Simulation summary

[RPBE] Ge diffusion along the Σ9 (221)[1-10] symmetric tilt grain boundary in fcc Au (remark: the same calculation in r2SCAN missed its lab check; may depend on the cell's width): activation energy difference relative to bulk diffusion, along the easiest direction = -0.06 eV, activation energy in the easiest direction minus the bulk value, plus the segregation energy = -0.30 eV